[r²SCAN] YB4 (yttrium tetraboride) (P4/mbm), Ag_{Y} center, on 1 of 8 sublattice sites: average DOS within approximately ±0.4 eV of the Fermi level = 0.127 states/eV per atom
[r²SCAN+rVV10] Mg2Ir5GaB2 (P4/mbm), Al_{Ga} center, on 1 of 4 sublattice sites (remark: doubtful): average DOS within approximately ±0.4 eV of the Fermi level = 0.267 states/eV per atom
[rev-vdW-DF2] A15 Nb3Sn (Pm-3n): average DOS within approximately ±0.4 eV of the Fermi level = 1.178 states/eV per atom
[SCAN] La3Sb2S (P-3m1), Vac_{S}× center, 24 atoms/cell: average DOS within approximately ±0.4 eV of the Fermi level = 0.440 states/eV per atom
[r²SCAN+rVV10] TiSi2 (titanium disilicide) (P3_212), Ca_{Ti} center, on 1 of 9 sublattice sites: average DOS within approximately ±0.4 eV of the Fermi level = 0.451 states/eV per atom
[GGA-PBEsol] FeNbGe2 (P4/nmm), Mo_{Nb} center, on 1 of 8 sublattice sites: average DOS within approximately ±0.4 eV of the Fermi level = 0.638 states/eV per atom, near-E_F spin polarization = -32.11 %, cell spin magnetic moment = 20.79 μB, maximum local spin moment = 2.456 μB
[MS-B86bl] TaW3S3Se5 (P1), Bi substituting for W (next to 1 S and 5 Se), 1 in 6: average DOS within approximately ±0.4 eV of the Fermi level = 0.434 states/eV per atom
[rSCAN] Ta2Mo3CrN6 (C2/m): average DOS within approximately ±0.4 eV of the Fermi level = 0.398 states/eV per atom
[HSE] Mg5Sc4 (I4/mmm), neutral Mg vacancy (next to 8 Mg and 4 Sc), 27-atom cell (remark: doubtful: the average over energy may be far from the value at the Fermi level itself, and can even change the other way): average DOS within approximately ±0.4 eV of the Fermi level = 0.674 states/eV per atom
[GGA-PBEsol] Ti9Sc2Al25 (Cm), near configuration: average DOS within approximately ±0.4 eV of the Fermi level = 0.556 states/eV per atom, pair interaction energy (negative = attractive) = 0.542 eV
[r²SCAN+SOC] MgZrPtAg (F-43m), Ta_{Zr} center, on 1 of 8 sublattice sites: average DOS within approximately ±0.4 eV of the Fermi level = 0.576 states/eV per atom
[WC] HfCoAl5 (P4/mmm), Al_{Hf}× center, 28 atoms/cell: average DOS within approximately ±0.4 eV of the Fermi level = 0.370 states/eV per atom
[r²SCAN+rVV10] La2Ni3AlGe4 (P-4m2), Ga_{Ge} center (site 1 of 3), Ga doping level: 25%: average DOS within approximately ±0.4 eV of the Fermi level = 0.438 states/eV per atom
[GGA-PBEsol] Sc4ZrCu5 (P4/mmm), Zr_{Sc}× center (site 1 of 2), 40 atoms/cell: average DOS within approximately ±0.4 eV of the Fermi level = 0.889 states/eV per atom
[HSE] Y5TeSe5 (C2/m): average DOS within approximately ±0.4 eV of the Fermi level = 0.301 states/eV per atom
[GGA-PBEsol] Ti4Cu2O (Fd-3m), Sn substituting for Ti (16-fold site), 1 in 16: average DOS within approximately ±0.4 eV of the Fermi level = 0.816 states/eV per atom, cell spin magnetic moment = 0.000 μB, maximum local spin moment = 0.000 μB